First-principles data

HISS run on near-interface oxygen vacancy in a-Al2O3/a-SiO2, at a depth of 2.1 Å in amorphous Al2O3 from interface 1, 3-fold coordinated by Al (remark: one site in one model; an unsure charge correction; a lower structure may be missing; the same calculation in HSE06 missed its lab check) finished: transition level above valence band of amorphous Al2O3 (+2/0) = 4.67 eV